Computed values

intermetallic AuCuAl₂ in P2₁/m, substitutional Pd impurity at the Au site (Pd_{Au}), sublattice concentration 1/8 | DFT (PBEsol) | a 6.249 Å | unit-cell edge length b 3.092 Å | length of lattice vector c 6.314 Å | doped-site bond distance d_avg, averaged over the 11 nearest neighbours 2.734 Å | lattice volume change on a per-atom basis -0.947 %
GaAlN2 in P3m1, neutral Al-on-Ga antisite, 36-atom cell, from the pure elements | DFT (PBE) | defect formation energy -1.88 eV
HfZrC2 in P4/mmm | DFT (PBEsol) | electronic density of states near the Fermi level (within about 0.4 eV) 0.148 states/eV per atom
In2CS in R3m, (11-20) surface, 5.7 Å film | PET-OMAD-S (machine-learned potential) | surface energy σ 0.91 J/m2
YAl₃PN₃ in Cm | DFT (PBE) | directionally averaged hole effective mass (harmonic mean) 0.416 m0 | energy relative to the composition-weighted average of YAl₃N₄ and YAl₃P₄ in their Cm forms -49.97 meV per atom
(112̄0) LiGaAsI surface in R3m, film 12.4 angstroms in thickness | HSE06@PBE | calculated smallest valence-to-conduction band gap at the same k-point 1.730 eV
Ca₃AsCl₃ in Pm3̄m, neutral interstitial Cl (Clᵢ), supercell size: 28 atoms | AM05 | calculated largest gap near EF 2.059 eV | calculated HOMO-LUMO gap 0.000 eV
Pd₃IrPt₂Ge₃ (palladium iridium platinum germanide) in Pm | revTPSS | V/N 15.0 Å3/atom
Cd3SeTe2 in Imm2 | SevenNet-l3i5 (machine-learned potential) | V/N 34.2 Å3/atom
intermetallic RuCuAl₄ in R3̄m, neutral vacancy on the Ru sublattice (V_{Ru}), supercell size: 24 atoms | rev-vdW-DF2 | electronic density of states near the Fermi level (within about 0.4 eV) 0.391 states/eV per atom
Cd₆S₃SeTe₂ in P3m1, neutral vacancy on the Cd sublattice (V_{Cd}) (site 5 of 6), supercell size: 36 atoms | DFT (PBE) | average nearest-neighbor outward relaxation at the defect site -0.031 Å | largest host-atom relaxation distance 0.319 Å
Nb2WVO8 in Cmm2, (010) surface, 10.2 Å film | revPBE (remark: not the ground state) | electronic density of states near the Fermi level (within about 0.2 eV) 0.391 states/eV per atom | spin polarization near EF -20.66 % | largest single-site spin moment (m_max) 1.950 μB
Cd₃Hg₃S₂Se₄ in P3m1, substitutional Sb impurity at the Se site (Sb_{Se}) (site 2 of 4), Sb doping level: 25% | r2SCAN meta-GGA | calculated HOMO-LUMO gap 0.000 eV
Li₂ZrN₂ (lithium zirconium nitride) in P3̄m1, neutral vacancy on the Li sublattice (V_{Li}), 45-atom supercell, referenced to the pure elements | MACE-MPA-0 (machine-learned potential) | defect formation energy 1.54 eV
SnPtS₂Se₂ in C2/m, 2D sheet, 2 layers thick | r2SCAN+rVV10+SOC | VBM depth below vacuum 5.67 eV
bcc Fe, neutral vacancy (V_{Fe}), 32-atom supercell, referenced to the pure elements | r2SCAN+rVV10 (remark: doubtful: it includes the strain energy of another functional's geometry) | defect formation energy 1.97 eV; vs measured: Fe (bcc, Im-3m): vacancy formation energy 1.54 eV (paramagnetic)
intermetallic Na₂In₃Sn₂Pb in Pmmm | DFT (PBE) | calculated density 6.373 g/cc | mean distance to the closest neighbouring atom 3.344 Å | a 4.690 Å | unit-cell edge length b 4.814 Å | length of lattice vector c 9.637 Å | mean interatomic distance between lead and its 12 nearest neighbouring atoms 3.392 Å
ordered NiGe₀.₅Si₀.₅ in Pmc2₁ | DFT (PBEsol) | a 3.388 Å | unit-cell edge length b 5.640 Å | length of lattice vector c 5.223 Å | calculated density 7.258 g/cc | mean distance to the closest neighbouring atom 2.292 Å | minimum distance between any two atoms 2.268 Å
(001) alpha-cristobalite SiO₂ surface, film 7.1 angstroms in thickness | DFT (PBE) | surface energy σ 1.88 J/m2; vs measured: SiO2 (amorphous): mean surface energy 0.259 J/m² (296 K, surface in air, HF solution calorimetry)
(001) ordered Zr₀.₅Ti₀.₅O₂ surface in P2/c, film 10.2 angstroms in thickness | DFT (PBEsol) | mean distance to the closest neighbouring atom 1.931 Å | height difference between the highest and lowest nuclei in the film 8.630 Å | minimum distance between any two atoms 1.802 Å
ordered Sn₀.₅Ge₀.₅Se₀.₅Te₀.₅ in Pm | r2SCAN+rVV10 | arithmetic mean of the Voigt and Reuss shear moduli 16.75 GPa | modulus of elasticity (Hill average) 41.57 GPa | VRH Poisson's ratio 0.240
ordered Sn₀.₂Ge₀.₈Se₀.₄Te₀.₆ in Cm, neutral Ge antisite on the Se site (Ge_{Se}) (site 2 of 2), 30-atom supercell, referenced to the pure elements | DFT (PBEsol) (remark: doubtful) | defect formation energy 1.39 eV
LaScYSbO₆ in R3 | HSE06 hybrid DFT (remark: doubtful: it includes the strain energy of another functional's geometry) | energy relative to the composition-weighted average of LaScY₂O₆ and LaScSb₂O₆ in their R3 forms 107.9 meV per atom
ScSbSe₂Te in R3m, 2D sheet, 2 layers thick | DFT-LDA (remark: doubtful) | VBM depth below vacuum 5.83 eV